HSE06 hybrid DFT run on intermetallic MoPt2Ag(110) surface in P4/mmm, 7.9-Å-thick slab finished: work function = 4.71 eV
HSE06 hybrid DFT run on PtSeTe(010) surface in C2/m, 4.0-Å-thick slab finished: work function = 4.26 eV